Simulation summary

| crystal | space group | theory | colour CIELAB (L*) | colour CIELAB (a*) | colour CIELAB (b*) | colour CIELAB (C*) |
|---|---|---|---|---|---|---|
| YCuGa<sub>3</sub> | #119 | DFT-r2SCAN | 78 | 1 | 0.00 | 1 |
| Fe3PdN | Pm-3m | DFT-r2SCAN | 74 | 0.00 | -3 | 3 |
| Mg<sub>2</sub>RhPt | #123 | DFT-r2SCAN | 86 | -2 | 9 | 9 |
| Sc<sub>2</sub>InS | #166 | DFT-r2SCAN | 79 | 0.00 | 11 | 11 |
| CaY<sub>4</sub>Pd<sub>5</sub> | #123 | DFT-r2SCAN | 78 | 4 | 18 | 19 |
| BaIrIn | #12 | DFT-r2SCAN | 70 | 5 | 0.00 | 5 |
| C14 MgIr<sub>2</sub> | - | DFT-r2SCAN | 84 | -3 | 0.00 | 3 |
| Nb2CoZn3 | P63/mmc | DFT-r2SCAN | 79 | 1 | 2 | 2 |
| V<sub>3</sub>PtBe<sub>8</sub> | #156 | DFT-r2SCAN | 78 | 0.00 | 0.00 | 0.00 |
| Hf<sub>2</sub>Ni | #140 | DFT-r2SCAN | 82 | -1 | 6 | 6 |
| Ir<sub>7</sub>Al | #225 | DFT-r2SCAN | 87 | 1 | 0.00 | 1 |
| Ag<sub>2</sub>Te | #90 | r²SCAN+rVV10 | 71 | -1 | -8 | 8 |
| Sc<sub>3</sub>Pd<sub>4</sub>Ga | #123 | DFT-r2SCAN | 68 | 11 | 10 | 15 |
| Ni<sub>2</sub>GaGe | #4 | DFT-r2SCAN | 79 | 1 | 6 | 6 |
| Sc<sub>8</sub>P<sub>3</sub>NS<sub>3</sub> | #166 | DFT-r2SCAN | 58 | 1 | -7 | 7 |
| Hf<sub>2</sub>RuB<sub>2</sub> | #127 | DFT-r2SCAN | 78 | 0.00 | 5 | 5 |